Zr$_3$SnO$_8$ (Pc, No. 7) was studied in G0W0@r2SCAN (with r2SCAN's spin-orbit coupling added), where its theoretical direct bandgap E$_g$,dir (G0W0 with SOC) equals 5.48 eV and its theoretical ΔE$_g$ (direct minus fundamental, SOC-corrected G0W0) equals 0.02 eV. Within G0W0@r2SCAN (with r2SCAN's spin-orbit coupling added), GeB$_4$O$_7$ (Pmn2$_1$, No. 31) is found to have a theoretical direct bandgap E$_g$,dir (G0W0 with SOC) of 7.48 eV and a theoretical ΔE$_g$ (direct minus fundamental, SOC-corrected G0W0) of 0.68 eV. Zn5SeS4 (I-4) was studied in G0W0@r2SCAN (with r2SCAN's spin-orbit coupling added), where its theoretical direct bandgap E$_g$,dir (G0W0 with SOC) equals 3.39 eV and its theoretical ΔE$_g$ (direct minus fundamental, SOC-corrected G0W0) equals 0.00 eV. Si2ON2 (Cmc21) was studied in G0W0@r2SCAN, where its theoretical direct bandgap E$_g$,dir (G0W0 with SOC) equals 7.63 eV and its theoretical ΔE$_g$ (direct minus fundamental, SOC-corrected G0W0) equals 0.00 eV. NbO$_2$I (Cm, No. 8) was studied in G0W0@r2SCAN (with r2SCAN's spin-orbit coupling added), where its theoretical direct bandgap E$_g$,dir (G0W0 with SOC) equals 2.99 eV and its theoretical ΔE$_g$ (direct minus fundamental, SOC-corrected G0W0) equals 0.43 eV. Within G0W0@r2SCAN (with r2SCAN's spin-orbit coupling added), PbO$_2$ (I4/m, No. 87) is found to have a theoretical direct bandgap E$_g$,dir (G0W0 with SOC) of 1.61 eV and a theoretical ΔE$_g$ (direct minus fundamental, SOC-corrected G0W0) of 0.21 eV. InAlO$_3$ (R$\bar{3}$, No. 148) was studied in G0W0@r2SCAN (with r2SCAN's spin-orbit coupling added), where its theoretical direct bandgap E$_g$,dir (G0W0 with SOC) equals 5.36 eV and its theoretical ΔE$_g$ (direct minus fundamental, SOC-corrected G0W0) equals 0.20 eV. CaGa$_2$Te$_2$S$_2$ (R$\bar{3}$m, No. 166) was studied in G0W0@r2SCAN (with r2SCAN's spin-orbit coupling added), where its theoretical direct bandgap E$_g$,dir (G0W0 with SOC) equals 2.59 eV and its theoretical ΔE$_g$ (direct minus fundamental, SOC-corrected G0W0) equals 0.18 eV.